First-principles data

crystal; system; method; remark; surface stress along the 5.81 Å cell edge (tensile positive) [N/m]; in-plane surface stress normal to the 5.81 Å lattice vector (positive = tensile) [N/m]; absolute value of the shear surface stress τxy with x parallel to the 5.81 Å lattice vector [N/m]
free-standing (010) nanosheet of β-Ga₂O₃ (C2/m) containing 10 layers of cations; reference cell for hkl: 12.2 × 3.0 × 5.8 Å, O → NH substitutions per face: 3 per 69 Å²; r2SCAN+rVV10; not checked against measurements; -0.44; 2.80; 1.45
freestanding Al₂O₃ thin film with (100) surfaces and 6 cation layers derived from the bulk θ structure (C2/m); indexed using lattice parameters 11.8, 2.9 and 5.6 Å, 2×1 simulation cell, 2 NH₃ per 33 Å² added to each of the two surfaces; r2SCAN+rVV10; not checked against measurements; 2.76; 2.70; 0.12